Simulation summary

| crystal | case | method | remark | result |
|---|---|---|---|---|
| the aqueous cleavage of the Si-O bond of Si(OH)3-OSiH3 (a cluster model of SiO2) by H2PO4⁻ | 3 further explicit waters, etchant at 1 mol/L, associative path | LC-ωPBE-D3(BJ)/SMD//B3LYP-D4 | this method missed its lab check | G(reactant complex) − G(separated reactants) at 25 °C 5.7 kJ/mol; relative Gibbs energy of TS1 (Si-O formation, 25 °C, separated reactants taken as zero) 36.0 kJ/mol; free-energy difference at 25 °C (first intermediate, an adduct, minus separated reactants) 32.6 kJ/mol; relative free energy of the second transition structure (H transfer) at 25 °C, with the sum of the isolated reactants set to zero 57.7 kJ/mol; ΔG of the second intermediate vs. separated reactants (adduct, 25 °C) 59.9 kJ/mol; Gibbs free energy of the product complex relative to the separated reactants at 25 °C 14.1 kJ/mol |
| Si–N bond rupture upon HF attack on the silicon nitride model compound Si(NH2)3-NHSiH3 in aqueous media | 3 additional explicit water molecules, 1 M etchant, associative mechanism | PBE0-D3(BJ)/SMD//B3LYP-D4 | this method missed its lab check | G(reactant complex) − G(separated reactants) at 25 °C -4.4 kJ/mol; relative Gibbs energy of TS1 (Si-F formation, 25 °C, separated reactants taken as zero) 12.6 kJ/mol; free-energy difference at 25 °C (first intermediate, an adduct, minus separated reactants) -48.7 kJ/mol; ΔG of the second intermediate vs. separated reactants (adduct, 25 °C) 5.0 kJ/mol; relative Gibbs energy of the third transition state (hydrogen transfer, 25 °C, separated reactants = 0) 8.0 kJ/mol; relative free energy ΔG of the adduct INT3 at 25 °C with the separated reactants as reference -8.8 kJ/mol |
| Si–O bond cleavage in Si(OSiH3)(OH)F-OSiH3 (a cluster model of SiO2) by HF in aqueous solution | 3 additional explicit water molecules, 1 M etchant, associative mechanism | r²SCAN-D4/SMD//B3LYP-D4 | this method missed its lab check | G(reactant complex) − G(separated reactants) at 25 °C 17.1 kJ/mol; Gibbs energy change at 25 °C on going from the separated reactants to transition state 1 (Si-F formation accompanied by 2 H transfers) 38.2 kJ/mol; free-energy difference at 25 °C (first intermediate, an adduct, minus separated reactants) 15.8 kJ/mol; relative free energy of the second transition structure (H transfer) at 25 °C, with the sum of the isolated reactants set to zero 28.6 kJ/mol; ΔG of the second intermediate vs. separated reactants (adduct, 25 °C) 33.5 kJ/mol; free energy at 25 °C of the third activated complex (cleavage of the Si-O bond) with the separated reactants taken as zero 40.9 kJ/mol |
| Ga(OH)2(H2O)–AsH2 + H2O (aqueous Ga–As cleavage, GaAs cluster model) | 1 further explicit water, in pure water, hydrolysis | ωB97M-V/C-PCM//B3LYP-D4 | this method missed its lab check; includes the metal's uptake of water; the metal may hold too few waters | G(reactant complex) − G(separated reactants) at 25 °C -4.0 kJ/mol; Gibbs energy of the first transition state relative to the separated reactants (3 H transfers, 25 °C) 87.1 kJ/mol; free energy ΔG of the uncleaved intermediate (no group other than water added to the metal) measured from the separate reactants at 25 °C 50.7 kJ/mol; Gibbs energy of the second transition state relative to the separated reactants (Ga-O forms and Ga-As breaks, 25 °C) 67.8 kJ/mol; Gibbs free energy of the product complex relative to the separated reactants at 25 °C 19.9 kJ/mol |
| aqueous cleavage of the Ga-O bond of Ga(OH)2(H2O)-OZn(OH)(H2O)2 (a cluster model of an oxide of In, Ga, Zn or Sn, such as IGZO or ITO) by water | hydrolysis pathway, in pure water, 3 extra water molecules treated explicitly | r²SCAN-D4/SMD//B3LYP-D4 | this method missed its lab check; includes the metal's uptake of water; the metal may hold too few waters; forms with a further bridge, which can be much lower, were left out | G(reactant complex) − G(separated reactants) at 25 °C -14.1 kJ/mol; relative Gibbs free energy of the Ga–O cleavage TS at 25 °C (separated reactants = 0) 31.9 kJ/mol; Gibbs free energy of the product complex relative to the separated reactants at 25 °C -11.2 kJ/mol |
| Si–H bond-breaking reaction of the model silicon cluster Si(SiH3)2F-H with water in the aqueous phase | microsolvated by 3 additional waters, in pure water, associative channel | ωB97M-V/SMD//B3LYP-D4 | this method missed its lab check | G(reactant complex) − G(separated reactants) at 25 °C 16.0 kJ/mol; ΔG_IM relative to the sum of the isolated reactants (adduct intermediate, T = 25 °C) 68.5 kJ/mol; ΔG_TS2 (Si-H breaking + H transfer, T = 25 °C, relative to the free reactants) 75.8 kJ/mol; Gibbs free energy of the product complex relative to the separated reactants at 25 °C -63.1 kJ/mol |
| aqueous-phase Si–Cl cleavage through H3PO4 attack on a Si(SiH3)3–Cl cluster representing silicon after halogen etching | 3 additional explicit water molecules, 1 M etchant, associative mechanism | r²SCAN-D4/SMD//B3LYP-D4 | this method missed its lab check | G(reactant complex) − G(separated reactants) at 25 °C 30.0 kJ/mol; relative Gibbs energy of TS1 (Si-O formation, 25 °C, separated reactants taken as zero) 32.2 kJ/mol; ΔG_IM relative to the sum of the isolated reactants (adduct intermediate, T = 25 °C) 21.0 kJ/mol; Gibbs free energy of the product complex relative to the separated reactants at 25 °C 10.7 kJ/mol |
| hydrolysis of a silicon nitride cage cluster (Si4(NH)6, SiF-NH at the reacting corner, H at the others) at that corner's Si–N bond in water with assistance from H3PO4 | 3 additional explicit water molecules, 1 M etchant, associative mechanism | ωB97M-V/C-PCM//B3LYP-D4 | this method missed its lab check | G(reactant complex) − G(separated reactants) at 25 °C 21.8 kJ/mol; relative Gibbs energy of TS1 (Si-O formation, 25 °C, separated reactants taken as zero) 33.7 kJ/mol; free-energy difference at 25 °C (first intermediate, an adduct, minus separated reactants) 18.5 kJ/mol; ΔG of the second intermediate vs. separated reactants (adduct, 25 °C) 5.0 kJ/mol; relative free energy ΔG of the adduct INT3 at 25 °C with the separated reactants as reference -31.4 kJ/mol; relative Gibbs energy of TS4 (Si-N bond breaking, 25 °C, separated reactants set to zero) -28.5 kJ/mol |
| the aqueous oxidation of the Ge-Ge bond of Ge(OH)3-GeH3 (a cluster model of germanium) by peracetic acid | 3 further explicit waters, etchant at 1 mol/L, multistep oxidation | ωB97M-V/C-PCM//B3LYP-D4 | this method missed its lab check | G(reactant complex) − G(separated reactants) at 25 °C 20.2 kJ/mol; relative Gibbs energy of TS1 (Ge-O formation, 25 °C, separated reactants taken as zero) 72.7 kJ/mol; ΔG_IM relative to the sum of the isolated reactants (adduct intermediate, T = 25 °C) 69.8 kJ/mol; ΔG(TS2) vs. separated reactants (Ge–O forming, Ge–Ge and O–O breaking, 25 °C) 127.3 kJ/mol; Gibbs free energy of the product complex relative to the separated reactants at 25 °C -351.8 kJ/mol |
| the aqueous cleavage of the Si-O bond of Si(OH)2F-OSiH3 (a cluster model of SiO2) by NH2OH (by its O) | 3 further explicit waters, etchant at 1 mol/L, associative path | ωB97M-V/SMD//B3LYP-D4 | this method missed its lab check | G(reactant complex) − G(separated reactants) at 25 °C 17.7 kJ/mol; relative Gibbs energy of TS1 (Si-O formation, 25 °C, separated reactants taken as zero) 38.2 kJ/mol; free-energy difference at 25 °C (first intermediate, an adduct, minus separated reactants) 14.0 kJ/mol; relative free energy of the second transition structure (H transfer) at 25 °C, with the sum of the isolated reactants set to zero 69.1 kJ/mol; ΔG of the second intermediate vs. separated reactants (adduct, 25 °C) 67.0 kJ/mol; free energy at 25 °C of the third activated complex (cleavage of the Si-O bond) with the separated reactants taken as zero 72.9 kJ/mol |
| aqueous-phase reaction of HF plus H3O⁺ with the titanium silicate model cluster Ti(OH)3–OSi(OH)3 that breaks the Ti–O bond | 3 additional explicit water molecules, 1 M preassociated etchant, incoming ligand binds to the metal first | PBE0-D3(BJ)/SMD//B3LYP-D4 | this method missed its lab check; includes the metal's uptake of water; the metal may hold too few waters; forms with a further bridge, which can be much lower, were left out | G(reactant complex) − G(separated reactants) at 25 °C -11.8 kJ/mol; relative Gibbs energy of intermediate 1 (bond intact, new group other than H2O on the metal center, 25 °C, separated reactants = 0) -43.7 kJ/mol; relative free energy of the second transition structure (H transfer) at 25 °C, with the sum of the isolated reactants set to zero -22.9 kJ/mol; Gibbs energy of the 2nd intermediate with respect to the infinitely separated reactants at 25 °C (bond retained, new group other than water coordinated to the metal) -21.2 kJ/mol; free energy at 25 °C of the third activated complex (cleavage of the Ti-O bond) with the separated reactants taken as zero -6.1 kJ/mol; Gibbs free energy of the product complex relative to the separated reactants at 25 °C -23.7 kJ/mol |
| the aqueous cleavage of the Si-O bond of Si(OH)3-OSn(OH)3 (a cluster model of a silicate of Sn) by OH⁻ | 3 further explicit waters, etchant at 1 mol/L, associative path | LC-ωPBE-D3(BJ)/SMD//B3LYP-D4 | this method missed its lab check; includes the metal's uptake of water; the metal may hold too few waters; forms with a further bridge, which can be much lower, were left out | G(reactant complex) − G(separated reactants) at 25 °C -75.8 kJ/mol; Gibbs energy change at 25 °C on going from the separated reactants to transition state 1 (Si-O formation accompanied by 2 H transfers) 16.2 kJ/mol; ΔG_IM relative to the sum of the isolated reactants (adduct intermediate, T = 25 °C) -29.4 kJ/mol; free energy of the second transition state (Si–O bond breaking) relative to the isolated reactants at 25 °C -22.6 kJ/mol; Gibbs free energy of the product complex relative to the separated reactants at 25 °C -71.8 kJ/mol |
| the aqueous cleavage of the Si-C bond of Si(CH3)3-CH3 (a cluster model of a low-k organosilicate) by F⁻ | 3 further explicit waters, etchant at 1 mol/L, direct path with no adduct | r²SCAN-D4/SMD//B3LYP-D4 | this method missed its lab check | G(reactant complex) − G(separated reactants) at 25 °C 27.1 kJ/mol; Gibbs energy of the transition state relative to the separated reactants (Si-F forms, Si-C breaks and 2 H transfers, 25 °C) 187.3 kJ/mol; Gibbs free energy of the product complex relative to the separated reactants at 25 °C -12.3 kJ/mol |
| aqueous reaction of H3PO4 with Sn(OH)3-NHSn(OH)3 (a model cluster for the oxidised surface of tin nitride) that breaks the Sn–N bond | 3 extra explicit H2O, [etchant] = 1 M, incoming ligand coordinates to the metal first | ωB97M-V/C-PCM//B3LYP-D4 | this method missed its lab check; includes the metal's uptake of water; the metal may hold too few waters; forms with a further bridge, which can be much lower, were left out | G(reactant complex) − G(separated reactants) at 25 °C -45.7 kJ/mol; relative Gibbs energy of TS1 (Sn-O formation, 25 °C, separated reactants taken as zero) -41.8 kJ/mol; ΔG of the intermediate vs. separated reactants (bond intact, new ligand other than H2O on the metal, 25 °C) -119.1 kJ/mol; Gibbs free energy of the product complex relative to the separated reactants at 25 °C -60.6 kJ/mol |
| aqueous cleavage of the Si-C bond of Si(OH)3-CH2NH2 (a cluster model of a low-k film, as made or after a plasma) by F⁻ | 3 additional explicit water molecules, 1 M etchant, associative mechanism | ωB97M-V/SMD//B3LYP-D4 | this method missed its lab check | G(reactant complex) − G(separated reactants) at 25 °C 15.4 kJ/mol; relative Gibbs energy of TS1 (Si-F formation, 25 °C, separated reactants taken as zero) 67.9 kJ/mol; ΔG_IM relative to the sum of the isolated reactants (adduct intermediate, T = 25 °C) 52.2 kJ/mol; Gibbs energy at 25 °C of the second transition state, where the Si–C bond is cleaved and hydrogen is transferred, referenced to infinitely separated reactants 112.1 kJ/mol; Gibbs free energy of the product complex relative to the separated reactants at 25 °C -81.4 kJ/mol |
| aqueous cleavage of the Si-H bond of Si(SiH3)3-H (a cluster model of silicon) by water (helped by F⁻) | 3 additional explicit water molecules, 1 M etchant, associative mechanism | PBE0-D3(BJ)/SMD//B3LYP-D4 | this method missed its lab check | G(reactant complex) − G(separated reactants) at 25 °C 32.9 kJ/mol; Gibbs energy change at 25 °C on going from the separated reactants to transition state 1 (Si-O formation accompanied by 2 H transfers) 105.3 kJ/mol; ΔG_IM relative to the sum of the isolated reactants (adduct intermediate, T = 25 °C) 96.2 kJ/mol; ΔG_TS2 (Si-H breaking + H transfer, T = 25 °C, relative to the free reactants) 132.9 kJ/mol; Gibbs free energy of the product complex relative to the separated reactants at 25 °C -11.6 kJ/mol |
| the aqueous cleavage of the Sn-O bond of Sn(CH3)(OH)2-OSn(OH)2CH3 (a cluster model of a tin-oxo resist) by two HF | 3 further explicit waters, etchant at 1 mol/L, its parts already together, a path on which the metal first binds the new group | LC-ωPBE-D3(BJ)/SMD//B3LYP-D4 | this method missed its lab check; includes the metal's uptake of water; the metal may hold too few waters; forms with a further bridge, which can be much lower, were left out | G(reactant complex) − G(separated reactants) at 25 °C -26.0 kJ/mol; relative Gibbs energy of TS1 (Sn-F formation, 25 °C, separated reactants taken as zero) 10.0 kJ/mol; relative Gibbs energy of intermediate 1 (bond intact, new group other than H2O on the metal center, 25 °C, separated reactants = 0) -26.4 kJ/mol; Gibbs energy of the 2nd intermediate with respect to the infinitely separated reactants at 25 °C (bond retained, new group other than water coordinated to the metal) -44.7 kJ/mol; IM3 free energy (ΔG) measured from the separate reactants at 25 °C with a new group other than water attached to the metal before bond cleavage -65.7 kJ/mol; free energy of TS4 (3 hydrogen transfers) relative to the isolated reactants at 25 °C -39.0 kJ/mol |
| aqueous cleavage of the Si-O bond of Si(CH3)2(CH2OC(O)(C(CH3)(=CH2)))-OCH2CH3 by OH⁻ | 3 additional explicit water molecules, 1 M etchant, associative mechanism | ωB97M-V/C-PCM//B3LYP-D4 | this method missed its lab check | G(reactant complex) − G(separated reactants) at 25 °C 35.7 kJ/mol; ΔG at 25 °C from the separated reactants to the first transition state (Si–O bond formation with hydrogen transfer) 59.1 kJ/mol; ΔG_IM relative to the sum of the isolated reactants (adduct intermediate, T = 25 °C) 44.5 kJ/mol; free energy of the second transition state (Si–O bond breaking) relative to the isolated reactants at 25 °C 58.4 kJ/mol; Gibbs free energy of the product complex relative to the separated reactants at 25 °C -5.1 kJ/mol |
| scission of the B–O bond in the borosilicate glass model cluster B(OH)F-OSi(OH)3 by aqueous HF2⁻ | 3 additional explicit water molecules, 1 M etchant, associative mechanism | LC-ωPBE-D3(BJ)/SMD//B3LYP-D4 | this method missed its lab check | G(reactant complex) − G(separated reactants) at 25 °C 11.1 kJ/mol; relative Gibbs energy of TS1 (B-F formation, 25 °C, separated reactants taken as zero) 31.2 kJ/mol; ΔG_IM relative to the sum of the isolated reactants (adduct intermediate, T = 25 °C) -23.3 kJ/mol; free energy at 25 °C of the transition state TS2 for B–O cleavage with 2-fold H transfer relative to the reactants at infinite separation 40.9 kJ/mol; Gibbs free energy of the product complex relative to the separated reactants at 25 °C -39.6 kJ/mol |
| Si etch reaction in which HF(aq) and H3O⁺(aq) cleave the Si-Si bond of the model cluster Si(OH)3-SiH3 | microsolvated by 3 additional H2O, c(preassociated etchant) = 1 mol/L, associative path | DLPNO-CCSD(T)/CBS//B3LYP-D4 plus ωB97M-V/SMD solvation | this method missed its lab check | G(reactant complex) − G(separated reactants) at 25 °C 27.7 kJ/mol; ΔG at 25 °C from the separated reactants to the first transition state (Si–F bond formation with hydrogen transfer) 65.7 kJ/mol; ΔG_IM relative to the sum of the isolated reactants (adduct intermediate, T = 25 °C) 61.6 kJ/mol; free energy of the second transition state (Si–Si bond breaking, 2 hydrogen transfers) with respect to the isolated reactants at 25 °C 103.2 kJ/mol; Gibbs free energy of the product complex relative to the separated reactants at 25 °C -112.9 kJ/mol |
| Si(NH2)3–NHBH2 + H2O (aqueous Si–N cleavage, SiBN cluster model) | microsolvated by 3 additional waters, in pure water, associative channel | LC-ωPBE-D3(BJ)/SMD//B3LYP-D4 | this method missed its lab check | G(reactant complex) − G(separated reactants) at 25 °C 10.8 kJ/mol; relative Gibbs energy of TS1 (Si-O formation, 25 °C, separated reactants taken as zero) 75.1 kJ/mol; free-energy difference at 25 °C (first intermediate, an adduct, minus separated reactants) -13.7 kJ/mol; Gibbs free energy of TS2 (Si–O bond formation with H transfer) relative to the separated reactants at 25 °C 67.2 kJ/mol; ΔG of the second intermediate vs. separated reactants (adduct, 25 °C) -13.7 kJ/mol; Gibbs energy of the third activated complex (breaking of the Si-N bond and transfer of H) minus that of the separated reactants at 25 °C 70.1 kJ/mol |
| reaction of the HF2⁻ anion with SiH(GeH3)2–GeH3 (model compound for SiGe) that cleaves the Si–Ge linkage in water | 3 additional explicit water molecules, 1 M etchant, associative mechanism | ωB97M-V/C-PCM//B3LYP-D4 | this method missed its lab check | G(reactant complex) − G(separated reactants) at 25 °C 39.8 kJ/mol; Gibbs energy change at 25 °C on going from the separated reactants to transition state 1 (Si-F formation accompanied by 2 H transfers) 74.7 kJ/mol; free-energy difference at 25 °C (first intermediate, an adduct, minus separated reactants) 58.9 kJ/mol; G(INT2) − G(separated reactants) at 25 °C (bond broken, new group on the center) 82.6 kJ/mol; G_rel of TS3 (Si–F formation + H transfer, 25 °C, zero at isolated reactants) 88.2 kJ/mol; free-energy change for forming the third intermediate (cleaved bond, new group at the reaction centre) from the separated reactants at 25 °C 93.8 kJ/mol |
| the aqueous cleavage of the Sn-O bond of Sn(OH)3-OSi(OH)3 (a cluster model of a silicate of Sn) by F⁻ | 3 further explicit waters, etchant at 1 mol/L, a path on which the metal first binds the new group | ωB97M-V/C-PCM//B3LYP-D4 | this method missed its lab check; includes the metal's uptake of water; the metal may hold too few waters; forms with a further bridge, which can be much lower, were left out | G(reactant complex) − G(separated reactants) at 25 °C -40.5 kJ/mol; relative Gibbs energy of TS1 (Sn-F formation, 25 °C, separated reactants taken as zero) -28.0 kJ/mol; relative Gibbs energy of intermediate 1 (bond intact, new group other than H2O on the metal center, 25 °C, separated reactants = 0) -86.6 kJ/mol; Gibbs free energy of TS2 (2 H transfers) relative to the separated reactants at 25 °C -54.1 kJ/mol; Gibbs energy of the 2nd intermediate with respect to the infinitely separated reactants at 25 °C (bond retained, new group other than water coordinated to the metal) -72.7 kJ/mol; free energy at 25 °C of the third activated complex (cleavage of the Sn-O bond) with the separated reactants taken as zero -55.7 kJ/mol |
| oxidative attack of H2O2 on the Ge–Sn bond of the GeF3–SnH3 cluster model of GeSn in water | 3 additional explicit water molecules, 1 M etchant, stepwise oxidation | ωB97M-V/C-PCM//B3LYP-D4 | this method missed its lab check | G(reactant complex) − G(separated reactants) at 25 °C 16.7 kJ/mol; ΔG(IM1) vs. separated reactants (bond intact, 25 °C) 24.2 kJ/mol; Gibbs energy of the second transition state relative to the separated reactants (Ge-O forms and Sn-O breaks, 25 °C) 26.4 kJ/mol; ΔG of the second intermediate vs. separated reactants (adduct, 25 °C) 24.3 kJ/mol; Gibbs energy of the third transition state relative to the separated reactants (Sn-O forms, Ge-Sn breaks and Ge-O breaks, 25 °C) 76.4 kJ/mol; Gibbs energy of the third intermediate relative to the separated reactants (with the bond broken and nothing in its place, 25 °C) 26.5 kJ/mol |
| the aqueous cleavage of the Si-O bond of Si(OH)2-O in the ring Si(OH)2O(Si(OH)2O) (a cluster model of strained SiO2) by H3PO4 | 3 further explicit waters, etchant at 1 mol/L, associative path | ωB97M-V/C-PCM//B3LYP-D4 | this method missed its lab check | G(reactant complex) − G(separated reactants) at 25 °C 16.1 kJ/mol; free-energy difference at 25 °C (first intermediate, an adduct, minus separated reactants) 1.4 kJ/mol; relative free energy of the second transition structure (H transfer) at 25 °C, with the sum of the isolated reactants set to zero 6.5 kJ/mol; ΔG of the second intermediate vs. separated reactants (adduct, 25 °C) 6.9 kJ/mol; Gibbs free energy of the third transition state (Si–O cleavage with 3 H transfers) relative to the separated reactants at 25 °C 18.4 kJ/mol; Gibbs free energy of the product complex relative to the separated reactants at 25 °C -66.4 kJ/mol |
| silicon nitride wet-etch step in which H2O cleaves the Si-N bond of the model cluster Si(NH2)3-NHSiH3 in aqueous solution | microsolvated by 3 additional waters, in pure water, associative channel | LC-ωPBE-D3(BJ)/SMD//B3LYP-D4 | this method missed its lab check | G(reactant complex) − G(separated reactants) at 25 °C 9.7 kJ/mol; relative Gibbs energy of TS1 (Si-O formation, 25 °C, separated reactants taken as zero) 73.9 kJ/mol; free-energy difference at 25 °C (first intermediate, an adduct, minus separated reactants) -8.3 kJ/mol; relative free energy of the second transition structure (H transfer) at 25 °C, with the sum of the isolated reactants set to zero 29.8 kJ/mol; ΔG of the second intermediate vs. separated reactants (adduct, 25 °C) 25.0 kJ/mol; relative free energy ΔG of the adduct INT3 at 25 °C with the separated reactants as reference 8.3 kJ/mol |
| Ge(SiH3)F2–SiH3 + H2O (aqueous Ge–Si cleavage, SiGe cluster model) | +3 explicit H2O, pure H2O, direct, no adduct | PBE0-D3(BJ)/SMD//B3LYP-D4 | this method missed its lab check | G(reactant complex) − G(separated reactants) at 25 °C 19.8 kJ/mol; first-step Gibbs energy barrier relative to the infinitely separated reactants (Ge–O bond making, Ge–Si bond breaking and H transfer, 25 °C) 153.2 kJ/mol; ΔG(separated reactants → intermediate) at 25 °C, with the bond cleaved and a new substituent on the central atom 148.2 kJ/mol; Gibbs free energy of TS2 (2 H transfers) relative to the separated reactants at 25 °C 150.6 kJ/mol; Gibbs free energy of the product complex relative to the separated reactants at 25 °C 1.4 kJ/mol |
| oxidative attack of H2O2 on the Ge–Si bond of the Ge(SiH3)F2–SiH3 cluster model of SiGe in water | 3 additional explicit water molecules, 1 M etchant, stepwise oxidation | PBE0-D3(BJ)/SMD//B3LYP-D4 | this method missed its lab check | G(reactant complex) − G(separated reactants) at 25 °C 26.1 kJ/mol; Gibbs energy of the first transition state relative to the separated reactants (Si-O forms, Ge-Si breaks and H transfer, 25 °C) 52.6 kJ/mol; G_INT − ΣG(isolated reactants) at 25 °C for the bond-broken intermediate with the vacated site unoccupied 39.6 kJ/mol; Gibbs energy of the second transition state relative to the separated reactants (Ge-O forms, O-O breaks and H transfer, 25 °C) 72.1 kJ/mol |
| Ge–O bond cleavage in Ge(OGeH3)(OH)2-OGeH3 (a cluster model of GeO2) by HF in aqueous solution | 3 additional explicit water molecules, 1 M etchant, associative mechanism | PBE0-D3(BJ)/SMD//B3LYP-D4 | this method missed its lab check | G(reactant complex) − G(separated reactants) at 25 °C 7.3 kJ/mol; Gibbs energy change at 25 °C on going from the separated reactants to transition state 1 (Ge-F formation accompanied by 2 H transfers) 43.1 kJ/mol; free-energy difference at 25 °C (first intermediate, an adduct, minus separated reactants) 20.2 kJ/mol; relative free energy of the second transition structure (H transfer) at 25 °C, with the sum of the isolated reactants set to zero 25.1 kJ/mol; ΔG of the second intermediate vs. separated reactants (adduct, 25 °C) 12.9 kJ/mol; free energy at 25 °C of the third activated complex (cleavage of the Ge-O bond) with the separated reactants taken as zero 29.8 kJ/mol |
| the aqueous cleavage of the Si-H bond of SiH(SiH3)2-H (a cluster model of silicon) by OH⁻ | 6 further explicit waters, etchant at 1 mol/L, associative path | ωB97M-V/C-PCM//B3LYP-D4 | this method missed its lab check | G(reactant complex) − G(separated reactants) at 25 °C 34.8 kJ/mol; relative Gibbs energy of TS1 (Si-O formation, 25 °C, separated reactants taken as zero) 48.6 kJ/mol; ΔG_IM relative to the sum of the isolated reactants (adduct intermediate, T = 25 °C) 33.0 kJ/mol; ΔG_TS2 (Si-H breaking + H transfer, T = 25 °C, relative to the free reactants) 73.7 kJ/mol; Gibbs free energy of the product complex relative to the separated reactants at 25 °C -54.1 kJ/mol |
| H3PO4-induced cleavage of the Si–H bond in a Si(OSiH3)3-H cluster representing native silicon oxide in water | 3 additional explicit water molecules, 1 M etchant, associative mechanism | LC-ωPBE-D3(BJ)/SMD//B3LYP-D4 | this method missed its lab check | G(reactant complex) − G(separated reactants) at 25 °C 35.1 kJ/mol; ΔG_IM relative to the sum of the isolated reactants (adduct intermediate, T = 25 °C) 65.1 kJ/mol; ΔG_TS2 (Si-H breaking + H transfer, T = 25 °C, relative to the free reactants) 106.2 kJ/mol; Gibbs free energy of the product complex relative to the separated reactants at 25 °C -68.3 kJ/mol |
| Nb–O bond cleavage in NbO(OH)2-ONbO(OH)2 (a cluster model of Nb2O5) by H3PO4 in aqueous solution | 3 extra explicit H2O, [etchant] = 1 M, incoming ligand coordinates to the metal first | ωB97M-V/C-PCM//B3LYP-D4 | this method missed its lab check; includes the metal's uptake of water; the metal may hold too few waters; forms with a further bridge, which can be much lower, were left out | G(reactant complex) − G(separated reactants) at 25 °C 11.2 kJ/mol; relative Gibbs energy of TS1 (Nb-O formation, 25 °C, separated reactants taken as zero) 5.1 kJ/mol; relative Gibbs energy of intermediate 1 (bond intact, new group other than H2O on the metal center, 25 °C, separated reactants = 0) -3.6 kJ/mol; Gibbs energy of the 2nd intermediate with respect to the infinitely separated reactants at 25 °C (bond retained, new group other than water coordinated to the metal) -62.1 kJ/mol; free energy at 25 °C of the third activated complex (2 hydrogen transfers) with the separated reactants taken as zero -30.5 kJ/mol; IM3 free energy (ΔG) measured from the separate reactants at 25 °C with a new group other than water attached to the metal before bond cleavage -31.1 kJ/mol |